Task: estimate the r2SCAN result for 1T-VSe2(0001) surface.
Answer: H adsorption energy (r2SCAN) 0.17 eV

Q: What does r2SCAN give for Cu3Si (space group P63/mmc)?
A: The H adsorption energy (r2SCAN) is -0.05 eV, the O adsorption energy (r2SCAN) is 0.20 eV and the r2SCAN-calculated ΔΔE_ads(H − O) is -0.25 eV.

Q: What does r2SCAN give for tetragonal Y7Sn3C2(100) surface (space group I4/mmm)?
A: The H adsorption energy (r2SCAN) is -1.153 eV.

Q: What does r2SCAN give for orthorhombic Co3Al2B2(061) surface (space group Cmmm)?
A: The H adsorption energy (r2SCAN) is -0.476 eV, the energy of adsorption of CO (r²SCAN meta-GGA) is -2.08 eV and the difference in adsorption energy (H minus CO) at the r2SCAN level is 1.60 eV.

Q: What does r2SCAN give for orthorhombic Ti2ZnN (space group Cmcm)?
A: The H adsorption energy (r2SCAN) is -0.70 eV.

Q: What does r2SCAN give for orthorhombic ZrGeSi(021) surface (space group Cmcm) (slab: large)?
A: The H adsorption energy (r2SCAN) is -0.19 eV, the Cl adsorption energy (r2SCAN) is -1.19 eV and the r2SCAN-calculated ΔΔE_ads(H − Cl) is 1.00 eV.

Task: estimate the r2SCAN result for the (100) surface of rock-salt ThN (space group Fm-3m).
Answer: H adsorption energy (r2SCAN) -0.65 eV, S adsorption energy (r2SCAN) -2.86 eV and r2SCAN-calculated ΔΔE_ads(H − S) 2.21 eV

Task: estimate the r2SCAN result for Mg4Rh3Zn (space group I4/mmm) (remark: −0.93 eV on another face).
Answer: H adsorption energy (r2SCAN) -0.43 eV